Calculated properties

[r²SCAN] Ca3Ni2Sn3 (space group Cmcm, No. 63): mean interband ε″ (800–2500 nm) = 23
[r2SCAN+rVV10] NbPtSe4 (space group Cm, No. 8): mean interband ε″ (800–2500 nm) = 15
[r²SCAN] Ag2B3Ir4 (space group Amm2, No. 38): mean interband ε″ (800–2500 nm) = 27
[r²SCAN] AuBi2Rh2 (space group P4/mbm, No. 127): mean interband ε″ (800–2500 nm) = 51
[r²SCAN] Au2Mg2Pd5 (space group C2/m, No. 12): mean interband ε″ (800–2500 nm) = 40
[r²SCAN] Zr4TaIn3 (space group I4/mmm): mean interband ε″ (800–2500 nm) = 37
[r²SCAN] GeMgRh2 (space group P4/mmm, No. 123): mean interband ε″ (800–2500 nm) = 26
[r²SCAN] Ga2Ti6Zn (space group C2/m, No. 12): mean interband ε″ (800–2500 nm) = 35
[r²SCAN] CuIr2Y2 (space group Immm, No. 71): mean interband ε″ (800–2500 nm) = 32
[r²SCAN] TiRhIrPt (space group Pmmm): mean interband ε″ (800–2500 nm) = 28
[r²SCAN] Hf2RuAu6 (space group C2/m): mean interband ε″ (800–2500 nm) = 29
[r²SCAN] Sc2ZrPd4Si4 (space group Immm): mean interband ε″ (800–2500 nm) = 25
[r2SCAN+rVV10] AuBiTe (space group P3m1, No. 156): mean interband ε″ (800–2500 nm) = 88
[r²SCAN] SrNbRuAs2 (space group I-4m2): mean interband ε″ (800–2500 nm) = 20
[r²SCAN] Hf2In5Ni2Zr2 (space group P2/m, No. 10): mean interband ε″ (800–2500 nm) = 35
[r²SCAN] Ta5Ga2As (space group Fmmm): mean interband ε″ (800–2500 nm) = 37
[r²SCAN] AsNiSb (space group Pmn2_1, No. 31): mean interband ε″ (800–2500 nm) = 27
[r²SCAN] Ga2IrSc4Zn (space group R-3m, No. 166): mean interband ε″ (800–2500 nm) = 32
[r2SCAN+rVV10] BiGaSnSr2 (space group Pmmn, No. 59): mean interband ε″ (800–2500 nm) = 14
[r²SCAN] Hf5Sn2 (space group Cmcm): mean interband ε″ (800–2500 nm) = 33
[r²SCAN] o-MAX AlC2Mo2Ti: mean interband ε″ (800–2500 nm) = 29
[r²SCAN] Ca2IrPtSn4 (space group Amm2, No. 38): mean interband ε″ (800–2500 nm) = 24
[r2SCAN+rVV10] CSe2Ta2 (space group R-3m, No. 166): mean interband ε″ (800–2500 nm) = 26
[r²SCAN] Cu3Mg2Pd4 (space group C2/m, No. 12): mean interband ε″ (800–2500 nm) = 27
[r²SCAN] Co6MoV (space group P4/mmm, No. 123): mean interband ε″ (800–2500 nm) = 59
[r²SCAN] B4ReY (space group Pbam, No. 55): mean interband ε″ (800–2500 nm) = 20
[r²SCAN] Cu3EuNi2 (space group P6/mmm, No. 191): mean interband ε″ (800–2500 nm) = 44
[r²SCAN] CHfSc (space group Pmmn, No. 59): mean interband ε″ (800–2500 nm) = 20
[r²SCAN] Al9Ir3La2 (space group Cmcm, No. 63): mean interband ε″ (800–2500 nm) = 15
[r²SCAN] HfTaAl6 (space group P4/mmm): mean interband ε″ (800–2500 nm) = 22
[r²SCAN] GeIrLi (space group P4/nmm, No. 129): mean interband ε″ (800–2500 nm) = 6.2
[r²SCAN] CrNi5 (space group P-62m, No. 189): mean interband ε″ (800–2500 nm) = 69